First-principles data

When Mg2Cd3Hg3S8 (P222) is calculated with PBE, the hole mass (harmonic mean over directions) is 0.299 m_e.
We ran PBE0 on ZnCdSi2O6 (R3, rhombohedral) and found that its calculated smallest direct gap is 5.776 eV.
We ran PBEsol on TiZr2O6 (P-3m1, trigonal) and found that its calculated smallest direct gap is 1.938 eV.
We ran PBEsol on SnCs2Br3I3 (Fmm2, orthorhombic) (+1.5% shear strain between [001] and [010]) (remark: doubtful: the gap is so narrow that the bands may be inverted) and found that its hole mass (harmonic mean over directions) is 0.628 m_e.
When lead zirconate titanate 50/50 (I4/m, tetragonal) is calculated with LDA, the calculated smallest direct gap is 2.075 eV.
When Sr2HfTiO6 (Fm-3m) (+2.4% biaxial strain in the (001) plane, other dimensions held) is calculated with PET-MAD-S 1.6 (machine-learned potential), the energy relative to the unstrained cell is 18.52 meV/atom and the mean in-plane stress, positive in tension is 9.022 GPa.
We ran PBE on SnHfSO (P3m1, trigonal) (remark: doubtful: it includes the strain energy of another functional's geometry) and found that its formation energy is -1.4 eV/atom.
When Sb4Al2P3As3 (P3m1, trigonal) is calculated with SevenNet-l3i5 (machine-learned potential), the volume is 30 Å³/atom.